First-principles data

At the r²SCAN level, a neutral P-on-In antisite defect (site 1 of 7) in In7N2PAs4 in #44 (28-atom simulation cell) (remark: doubtful: a label or description may not fit the structure that was computed) shows an average outward breathing displacement of the defect's nearest neighbours of -0.649 Å. According to r²SCAN, the neutral Cd vacancy (site 2 of 4) in PbCd7S8 in #38 (32-atom simulation cell) has an average outward breathing displacement of the defect's nearest neighbours of -0.076 Å and a displacement d_max of the most displaced host atom of 0.203 Å.